Calculated properties

Within transition-state theory on rev-vdW-DF2//r2SCAN+rVV10, the reaction O-H* + Ru(acac)3 → O-Ru(acac)2* + Hacac (Ru(acac)3 = tris(acetylacetonato)ruthenium) on disordered RuO$_2$ layer on Ru(0001), with 3.8 OH per nm² (a model of ruthenium's native oxide) (lateral cell area 1.57 nm², under 10 Pa of gas) (remark: this method missed its lab check on sticking probabilities; its electronic state is in doubt; one patch of a glass that a learned potential made) is found to have a log10 of net reaction events per site per second at 150 °C, disregarding competing reactions of -2.8, a log10 of net reaction events per site per second at 250 °C, disregarding competing reactions of -3.1, a log10 of net reaction events per site per second at 350 °C, disregarding competing reactions of -3.3 and a log10 of net reaction events per site per second at 450 °C, disregarding competing reactions of -3.4.

Within transition-state theory on rev-vdW-DF2//r2SCAN+rVV10, the reaction C2H5O* + H2 → EtOH + H* at a full inhibitor layer of ethanol (bound by EtOH + OH* → C2H5O* + H2O; 5.7 per nm²) on wurtzite CoO(0001) with 5.7 bridging OH per nm² (a model of cobalt's native oxide) (1.40 nm² cell, gas at 10 Pa) (remark: r2SCAN+rVV10 missed its lab check on layers' densities and losses; includes a rearrangement of the surface; the loss may only thin the layer; the reference surface relaxed to a lower form; this method nearly closes the oxide's gap) is found to have a log10 of net reaction events per site per second at 150 °C, disregarding competing reactions of -3.3, a log10 of net reaction events per site per second at 250 °C, disregarding competing reactions of -2.1, a log10 of net reaction events per site per second at 350 °C, disregarding competing reactions of -1.3 and a log10 of net reaction events per site per second at 450 °C, disregarding competing reactions of -0.8.

The reaction C5H13O2Si* + H2 → C5H14O2Si + H* at a full inhibitor layer of trimethoxy(propyl)silane (bound by Si(nPr)(OMe)3 + H* → SiC5H13O2* + CH4O; 2.0 per nm²) on native oxide of tungsten, modeled as amorphous WO$_3$ with 4.1 OH per nm² (lateral cell area 1.46 nm², under 10 Pa of gas) was studied in transition-state theory on HSE06-D3(BJ)//r2SCAN+rVV10 (remark: r2SCAN+rVV10 missed its lab check on layers' densities and losses; one patch of a glass that a learned potential made; the saddle covers only part of the step; with estimated vibrations), where its log10 of net reaction events per site per second at 150 °C, disregarding competing reactions equals -26.4, its log10 of net reaction events per site per second at 250 °C, disregarding competing reactions equals -20.9, its log10 of net reaction events per site per second at 350 °C, disregarding competing reactions equals -17.1 and its log10 of net reaction events per site per second at 450 °C, disregarding competing reactions equals -14.4.

Within transition-state theory on rev-vdW-DF2//r2SCAN+rVV10, the reaction MoCl5 → MoCl4* + Cl* at a full inhibitor layer of butanethiol (bound by BuSH + F* → C4H9S* + HF; 4.2 per nm²), less one molecule per cell, on amorphous HfO$_2$ surface with 6.7 F atoms per nm² (lateral cell area 1.19 nm², under 10 Pa of gas) (remark: not checked against measurements; in the adsorbed product the ligand only bridges to the surface; one patch of a glass that a learned potential made; the product can fall back, so it assumes a further step that takes 1 s; the slab has a lower form; with estimated vibrations) is found to have a log10 of net reaction events per site per second at 250 °C, disregarding competing reactions of -12.0, a log10 of net reaction events per site per second at 400 °C, disregarding competing reactions of -12.3 and a log10 of net reaction events per site per second at 550 °C, disregarding competing reactions of -12.5.

The reaction Ru(tmm)(CO)3 → C7H5O3Ru* + H* (by C-H scission; Ru(tmm)(CO)3 = tricarbonyl(trimethylenemethane)ruthenium) at a full inhibitor layer of 1-hexene (bound by BuCHCH2 → C6H11* + ½ H2; 4.4 per nm²) on pristine Ru(0001) (lateral cell area 1.57 nm², under 10 Pa of gas) was studied in transition-state theory on optB88-vdW//r2SCAN+rVV10 (remark: not checked against measurements; an unconfirmed saddle; assumes that the H is carried off; the inhibitors move aside, over an unknown barrier; with estimated vibrations), where its log10 of net reaction events per site per second at 150 °C, disregarding competing reactions equals -19.5, its log10 of net reaction events per site per second at 250 °C, disregarding competing reactions equals -16.0 and its log10 of net reaction events per site per second at 350 °C, disregarding competing reactions equals -13.6.

The reaction Si-H* + Ge2H6 → Si-GeH3* + GeH4 on H-passivated Si(110) with a single H bonded to every outermost Si atom (lateral cell area 1.25 nm², under 10 Pa of gas) was studied in transition-state theory on rev-vdW-DF2//r2SCAN+rVV10 (remark: this method missed its lab check on sticking probabilities; a lower path may exist; an upper limit; with estimated vibrations), where its log10 of net reaction events per site per second at 150 °C, disregarding competing reactions equals -23.4, its log10 of net reaction events per site per second at 250 °C, disregarding competing reactions equals -18.8, its log10 of net reaction events per site per second at 350 °C, disregarding competing reactions equals -15.6 and its log10 of net reaction events per site per second at 450 °C, disregarding competing reactions equals -13.3.

The reaction [C6H6N]* + Co(CO)3(NO) → [C6H6N]Co(CO)2(NO)* + CO at a full inhibitor layer of aniline (bound by aniline → C6H6N* + ½ H2; 4.5 per nm²) on bare TiN(100) slab (lateral cell area 1.78 nm², under 10 Pa of gas) was studied in transition-state theory on rev-vdW-DF2//r2SCAN+rVV10 (remark: not checked against measurements; a higher saddle may lie on the way; no saddle was found; the products lie above the transition state; with estimated vibrations), where its log10 of net reaction events per site per second at 150 °C, disregarding competing reactions equals -29.9, its log10 of net reaction events per site per second at 250 °C, disregarding competing reactions equals -24.6 and its log10 of net reaction events per site per second at 350 °C, disregarding competing reactions equals -20.9.

The reaction Mo(CO)6 → Mo(CO)5* + CO at a full inhibitor layer of trimethoxy(phenyl)silane (bound by SiPh(OMe)3 + H* → SiC8H11O2* + CH4O; 1.8 per nm²) on a-Al$_2$O$_3$ (7.2 OH/nm²) (lateral cell area 1.11 nm², under 10 Pa of gas) was studied in transition-state theory on r2SCAN+rVV10 (remark: not checked against measurements; one patch of a glass that a learned potential made; the slab has a lower form; with estimated vibrations), where its log10 of net reaction events per site per second at 150 °C, disregarding competing reactions equals -14.8, its log10 of net reaction events per site per second at 250 °C, disregarding competing reactions equals -11.9 and its log10 of net reaction events per site per second at 350 °C, disregarding competing reactions equals -10.0.

Within transition-state theory on optB88-vdW//r2SCAN+rVV10, the reaction [C2H6N]* + MoO2Br2 → Br* + [C2H6N]MoO2Br* at a full inhibitor layer of bis(dimethylamino)dimethylsilane (bound by SiMe2(NMe2)2 → SiC4H12N* + C2H6N*; 1.3 per nm²) on bare W(110) (1.48 nm² cell, gas at 10 Pa) (remark: not checked against measurements; with estimated vibrations) is found to have a log10 of net reaction events per site per second at 250 °C, disregarding competing reactions of 4.1, a log10 of net reaction events per site per second at 400 °C, disregarding competing reactions of 4.1 and a log10 of net reaction events per site per second at 550 °C, disregarding competing reactions of 4.0.

The reaction Ru(dmpd)* + H2 → RuH(dmpd)* + H* (with that H on an atom that held the fragment) on amorphous Si3N4 with 4.3 NH2 and 4.3 NH per nm², carrying the product of N-H* + Ru(dmpd)2 → N-Ru(dmpd)* + Hdmpd (lateral cell area 1.16 nm², under 10 Pa of gas) was studied in transition-state theory on ωB97M-V//r2SCAN+rVV10 (remark: not checked against measurements; its edge-sharing tetrahedra may be unusually reactive; one patch of a glass that a learned potential made; the precursor's own reaction is doubtful; the product can fall back, so it assumes a further step that takes 1 s; the slab has a lower form), where its log10 of net reaction events per site per second at 150 °C, disregarding competing reactions equals -6.4, its log10 of net reaction events per site per second at 250 °C, disregarding competing reactions equals -7.2, its log10 of net reaction events per site per second at 350 °C, disregarding competing reactions equals -7.8 and its log10 of net reaction events per site per second at 450 °C, disregarding competing reactions equals -8.2.

The reaction [C5H4N]* + Ru(PhEt)(Et-chd) → [C5H4N]Ru(PhEt)* + Et-chd (Ru(PhEt)(Et-chd) = (1-ethyl-1,4-cyclohexadiene)(ethylbenzene)ruthenium) at a full inhibitor layer of pyridine (bound by pyridine → C5H4N* + ½ H2; 4.7 per nm²) on pristine Cu(111) (lateral cell area 1.48 nm², under 10 Pa of gas) was studied in transition-state theory on optB88-vdW//r2SCAN+rVV10 (remark: not checked against measurements; a surface atom is drawn up, over an unknown barrier; from a constrained structure, not a true saddle; the final products' energy is unknown; with estimated vibrations), where its log10 of net reaction events per site per second at 150 °C, disregarding competing reactions equals -27.9, its log10 of net reaction events per site per second at 250 °C, disregarding competing reactions equals -22.4 and its log10 of net reaction events per site per second at 350 °C, disregarding competing reactions equals -18.7.

The reaction Ru(EtCp)2 → C14H17Ru* + H* (by C-H scission; Ru(EtCp)2 = bis(ethylcyclopentadienyl)ruthenium) at a full inhibitor layer of aniline (bound by aniline → C6H6N* + H*; 2.7 per nm²) on bare NiSi(010), in the setting Pnma, whose b is the shortest axis (1.13 nm² cell, gas at 10 Pa) was studied in transition-state theory on r2SCAN+rVV10 (remark: not checked against measurements; from a constrained structure, not a true saddle; the slab has a lower form; the top may be a constrained point on the way into the layer; with estimated vibrations), where its log10 of net reaction events per site per second at 150 °C, disregarding competing reactions equals -10.0, its log10 of net reaction events per site per second at 250 °C, disregarding competing reactions equals -8.3 and its log10 of net reaction events per site per second at 350 °C, disregarding competing reactions equals -7.2.

The reaction WF5* + H2 → WHF4* + HF on Cu$_2$O(100) with 5.6 bridging OH per nm² (a model of copper's native oxide), carrying the product of O-H* + WF$_6$ → O-WF$_5$* + HF (lateral cell area 1.43 nm², under 10 Pa of gas) was studied in transition-state theory on optB88-vdW//r2SCAN+rVV10 (remark: not checked against measurements; the path was followed in a higher electronic state), where its log10 of net reaction events per site per second at 150 °C, disregarding competing reactions equals -17.1, its log10 of net reaction events per site per second at 250 °C, disregarding competing reactions equals -13.4, its log10 of net reaction events per site per second at 350 °C, disregarding competing reactions equals -10.9 and its log10 of net reaction events per site per second at 450 °C, disregarding competing reactions equals -9.1.

The reaction Mo(C6H6)(C6H6·H)* + H2 → MoH(C6H6)* + C6H6·H2 on methylated amorphous SiO2 (a model of SiOCH), with 2.8 Si-CH3 and 1.4 OH per nm², carrying the product of O-H* + Mo(C6H6)2 → O-Mo(C6H6)(C6H6·H)* (lateral cell area 1.45 nm², under 10 Pa of gas) was studied in transition-state theory on ωB97M-V//r2SCAN+rVV10 (remark: not checked against measurements; a lower path may exist; one patch of a glass that a learned potential made; the slab may have a lower form; with estimated vibrations), where its log10 of net reaction events per site per second at 150 °C, disregarding competing reactions equals -11.1, its log10 of net reaction events per site per second at 250 °C, disregarding competing reactions equals -8.5, its log10 of net reaction events per site per second at 350 °C, disregarding competing reactions equals -6.8 and its log10 of net reaction events per site per second at 450 °C, disregarding competing reactions equals -5.5.

Within transition-state theory on optB88-vdW//r2SCAN+rVV10, the reaction O-H* + RuO4 → O-RuO3(OH)* on hydroxylated rutile SnO$_2$(110) carrying 4.7 terminal OH per nm² and 4.7 bridging OH per nm² (lateral cell area 1.29 nm², under 10 Pa of gas) (remark: r2SCAN+rVV10 missed its lab check on sticking probabilities; includes a surface proton's move; sensitive to the slab's thickness; the product can fall back, so it assumes a further step that takes 1 s; the product is barely a minimum) is found to have a log10 of net reaction events per site per second at 150 °C, disregarding competing reactions of -20.6, a log10 of net reaction events per site per second at 250 °C, disregarding competing reactions of -19.1, a log10 of net reaction events per site per second at 350 °C, disregarding competing reactions of -18.1 and a log10 of net reaction events per site per second at 450 °C, disregarding competing reactions of -17.4.

The reaction O-[C4H12NSi]* + Hf(NMe2)4 → O-Hf(NMe2)3* + [C4H12NSi]NMe2 (Hf(NMe2)4 = tetrakis(dimethylamido)hafnium) at a full inhibitor layer of bis(dimethylamino)dimethylsilane (bound by SiMe2(NMe2)2 + H* → SiC4H12N* + C2H7N; 2.0 per nm²), less one molecule per cell, on a-MoO$_3$ with 4.1 OH/nm² (Mo native oxide model) (lateral cell area 1.46 nm², under 10 Pa of gas) was studied in transition-state theory on r2SCAN+rVV10 (remark: not checked against measurements; a structure isn't fully relaxed; from a constrained structure, not a true saddle; its electronic state is in doubt; may be too low, as electrons probably enter the slab's coarsely sampled conduction band; one patch of a glass that a learned potential made; other bonds change too; the separated products may be too high; with estimated vibrations), where its log10 of net reaction events per site per second at 150 °C, disregarding competing reactions equals -11.2, its log10 of net reaction events per site per second at 250 °C, disregarding competing reactions equals -6.5 and its log10 of net reaction events per site per second at 350 °C, disregarding competing reactions equals -3.8.

The reaction MoO2Cl2 → MoO2Cl2* (in which the surface's Ge-Ge bond parts) on germanium (100) surface, 2×1 dimer reconstruction, with one hydrogen atom on each dimer atom (lateral cell area 1.28 nm², under 10 Pa of gas) was studied in transition-state theory on optB88-vdW//r2SCAN+rVV10 (remark: r2SCAN+rVV10 missed its lab check on sticking probabilities; its electronic state is in doubt; the product can fall back, so it assumes a further step that takes 1 s; with estimated vibrations), where its log10 of net reaction events per site per second at 150 °C, disregarding competing reactions equals -9.8, its log10 of net reaction events per site per second at 250 °C, disregarding competing reactions equals -8.8, its log10 of net reaction events per site per second at 350 °C, disregarding competing reactions equals -9.5 and its log10 of net reaction events per site per second at 450 °C, disregarding competing reactions equals -10.0.

Within transition-state theory on rev-vdW-DF2//r2SCAN+rVV10, the reaction HfCl4 → HfCl3* + Cl* at a full inhibitor layer of aniline (bound by aniline → C6H6N* + H*; 3.6 per nm²) on bare Si-Co-Si-terminated CoSi$_2$(111) surface (lateral cell area 1.10 nm², under 10 Pa of gas) (remark: not checked against measurements; from a constrained structure, not a true saddle; the product can fall back, so it assumes a further step that takes 1 s; the top may be a constrained point on the way into the layer; with estimated vibrations) is found to have a log10 of net reaction events per site per second at 150 °C, disregarding competing reactions of -15.6, a log10 of net reaction events per site per second at 250 °C, disregarding competing reactions of -15.2 and a log10 of net reaction events per site per second at 350 °C, disregarding competing reactions of -14.8.

The reaction [C4H7O]* + Hf(NMe2)4 → NMe2* + [C4H7O]Hf(NMe2)3* (Hf(NMe2)4 = tetrakis(dimethylamido)hafnium) at a full inhibitor layer of butanal (bound by butanal → C4H7O* + H*; 3.8 per nm²) on clean C54-TiSi$_2$(001) (lateral cell area 1.57 nm², under 10 Pa of gas) was studied in transition-state theory on r2SCAN+rVV10 (remark: not checked against measurements; from a constrained structure, not a true saddle; other bonds change too; the product can fall back, so it assumes a further step that takes 1 s; the slab has a lower form; with estimated vibrations), where its log10 of net reaction events per site per second at 150 °C, disregarding competing reactions equals -18.7, its log10 of net reaction events per site per second at 250 °C, disregarding competing reactions equals -19.1 and its log10 of net reaction events per site per second at 350 °C, disregarding competing reactions equals -19.4.

The reaction O-H* + Ru(EtCp)2 → O-Ru(EtCp)* + EtCpH (Ru(EtCp)2 = bis(ethylcyclopentadienyl)ruthenium) at a full inhibitor layer of butanethiol (bound by BuSH + OH* → C4H9S* + H2O; 5.5 per nm²), less one molecule per cell, on hydroxylated (0001) surface of wurtzite ZnO with 5.6 bridging OH groups per nm² (lateral cell area 1.44 nm², under 10 Pa of gas) was studied in transition-state theory on HSE06-D3(BJ)//r2SCAN+rVV10 (remark: not checked against measurements; from a constrained structure, not a true saddle; the final products' energy is unknown; the polar slab has an unscreened field; with estimated vibrations), where its log10 of net reaction events per site per second at 150 °C, disregarding competing reactions equals -52.0, its log10 of net reaction events per site per second at 250 °C, disregarding competing reactions equals -42.3 and its log10 of net reaction events per site per second at 350 °C, disregarding competing reactions equals -35.7.

Within transition-state theory on HSE06-D3(BJ)//r2SCAN+rVV10, the reaction O-[C3H9Si]* + HfCl4 → O-HfCl3* + [C3H9Si]Cl at a full inhibitor layer of (dimethylamino)trimethylsilane (bound by SiMe3(NMe2) + H* → SiC3H9* + C2H7N; 3.3 per nm²), less one molecule per cell, on Si0.5Ge0.5(100), with OH on each dimer's Si and H on its Ge, on alternate sides of the row (1.22 nm² cell, gas at 10 Pa) (remark: not checked against measurements; one random arrangement of the alloy; with estimated vibrations) is found to have a log10 of net reaction events per site per second at 150 °C, disregarding competing reactions of -14.6, a log10 of net reaction events per site per second at 250 °C, disregarding competing reactions of -10.9 and a log10 of net reaction events per site per second at 350 °C, disregarding competing reactions of -9.3.

Within transition-state theory on ωB97M-V//r2SCAN+rVV10, the reaction O-H* + MoF6 → O-MoF5* + HF (with that O pulled off the surface in the product's settled form) on a-InGaZnO$_4$ (6.9 OH/nm²) (lateral cell area 1.16 nm², under 10 Pa of gas) (remark: r2SCAN+rVV10 missed its lab check on sticking probabilities; a lower, reacted state exists; includes a rearrangement of the surface; one patch of a glass that a learned potential made; other bonds change too; the slab has a lower form; with estimated vibrations) is found to have a log10 of net reaction events per site per second at 150 °C, disregarding competing reactions of 0.3, a log10 of net reaction events per site per second at 250 °C, disregarding competing reactions of 3.0, a log10 of net reaction events per site per second at 350 °C, disregarding competing reactions of 4.0 and a log10 of net reaction events per site per second at 450 °C, disregarding competing reactions of 4.1.

Within transition-state theory on rev-vdW-DF2//r2SCAN+rVV10, the reaction C4H9S* + H2 → BuSH + H* at a full inhibitor layer of butanethiol (bound by BuSH → C4H9S* + ½ H2; 6.1 per nm²) on pristine Co(0001) (lateral cell area 1.47 nm², under 10 Pa of gas) (remark: r2SCAN+rVV10 missed its lab check on layers' densities and losses; a higher saddle may lie on the way; a lower path may exist; the saddle may be that of another motion) is found to have a log10 of net reaction events per site per second at 150 °C, disregarding competing reactions of -11.1, a log10 of net reaction events per site per second at 250 °C, disregarding competing reactions of -8.1, a log10 of net reaction events per site per second at 350 °C, disregarding competing reactions of -6.3 and a log10 of net reaction events per site per second at 450 °C, disregarding competing reactions of -4.9.

Within transition-state theory on r2SCAN+rVV10, the reaction CH3O3S* → CH3O2S* + O* at a full inhibitor layer of methanesulfonic acid (bound by MeSO3H → CH3SO3* + ½ H2; 5.9 per nm²) on pristine Mo(110) (lateral cell area: 1.54 nm²) (remark: this method missed its lab check on layers' densities and losses; faster ways of decomposing weren't searched; the product can fall back, so it assumes a further step that takes 1 s; the products may lie far above their lowest places; with estimated vibrations) is found to have a log10 of net reaction events per site per second at 150 °C, disregarding competing reactions of -5.5, a log10 of net reaction events per site per second at 250 °C, disregarding competing reactions of -4.4, a log10 of net reaction events per site per second at 350 °C, disregarding competing reactions of -3.7 and a log10 of net reaction events per site per second at 450 °C, disregarding competing reactions of -3.2.